Q: What does HSEsol give for WPd₂ (space group Immm) (under biaxial strain of +2% in the (001) plane)?
A: The V/N is 15 A^3/atom.

Task: estimate the r²SCAN+rVV10+SOC result for Ir₂PtAl₄ (space group R3̄m).
Answer: V/N 15 A^3/atom

Task: estimate the GGA-PBEsol result for Pb₆S₅ (space group C2/m) (under biaxial strain of +2% in the (001) plane).
Answer: V/N 27 A^3/atom

Q: What does HSE give for Li₂SiS₃ (space group Cmc2₁) (external pressure of 4 GPa)?
A: The V/N is 18 A^3/atom.